First-principles data

compound	symmetry	theory	result
C16H12I2N4O2	P-1, no. 2	r²SCAN+rVV10	mean net atomic charge of C from Bader analysis 0.23 e; mean net atomic charge of H from Bader analysis 0.18 e; mean net atomic charge of O from Bader analysis -1.24 e; mean net atomic charge of N from Bader analysis -0.90 e; mean net atomic charge of I from Bader analysis 0.13 e
K2RaSnTe4	I-42m, no. 121	r²SCAN+rVV10	mean net atomic charge of K from Bader analysis 0.79 e; mean net atomic charge of Ra from Bader analysis 1.44 e; mean net atomic charge of Sn from Bader analysis 0.76 e; mean net atomic charge of Te from Bader analysis -0.95 e
K6AgBr5	C2/m, no. 12	r²SCAN+rVV10	mean net atomic charge of K from Bader analysis 0.83 e; mean net atomic charge of Ag from Bader analysis -0.73 e; mean net atomic charge of Br from Bader analysis -0.84 e
Sc5Pd2As	I4/mcm, no. 140	r²SCAN	mean net atomic charge of Sc from Bader analysis 1.36 e; mean net atomic charge of Pd from Bader analysis -2.16 e; mean net atomic charge of As from Bader analysis -2.22 e
YZrBi	I4/mmm, no. 139	r²SCAN+rVV10	mean net atomic charge of Y from Bader analysis 1.45 e; mean net atomic charge of Zr from Bader analysis 0.49 e; mean net atomic charge of Bi from Bader analysis -1.94 e
Zr2Cu2Au	P4/mbm, no. 127	r²SCAN	mean net atomic charge of Zr from Bader analysis 1.64 e; mean net atomic charge of Cu from Bader analysis -0.98 e; mean net atomic charge of Au from Bader analysis -1.32 e
La2Nb3O8S2	Pnnm	r²SCAN	mean net atomic charge of La from Bader analysis 2.19 e; mean net atomic charge of Nb from Bader analysis 2.61 e; mean net atomic charge of O from Bader analysis -1.24 e; mean net atomic charge of S from Bader analysis -1.13 e
Zr3Ni2RhAl3	P-62m, no. 189	r²SCAN	mean net atomic charge of Zr from Bader analysis 1.52 e; mean net atomic charge of Ni from Bader analysis -2.22 e; mean net atomic charge of Rh from Bader analysis -3.44 e; mean net atomic charge of Al from Bader analysis 1.10 e
La2Pd4AgAs3	P-4m2, no. 115	r²SCAN	mean net atomic charge of La from Bader analysis 1.66 e; mean net atomic charge of Pd from Bader analysis -0.45 e; mean net atomic charge of Ag from Bader analysis -0.09 e; mean net atomic charge of As from Bader analysis -0.47 e
Nb14WPd	Cmmm, no. 65	r²SCAN	mean net atomic charge of Nb from Bader analysis 0.16 e; mean net atomic charge of W from Bader analysis -0.89 e; mean net atomic charge of Pd from Bader analysis -1.30 e
CaCr4(PO4)4	P1, no. 1	r²SCAN+U	mean net atomic charge of Ca from Bader analysis 1.68 e; mean net atomic charge of Cr from Bader analysis 1.73 e; mean net atomic charge of P from Bader analysis 3.87 e; mean net atomic charge of O from Bader analysis -1.51 e
Y4C2Bi	Cmcm, no. 63	r²SCAN	mean net atomic charge of Y from Bader analysis 1.63 e; mean net atomic charge of C from Bader analysis -2.32 e; mean net atomic charge of Bi from Bader analysis -1.81 e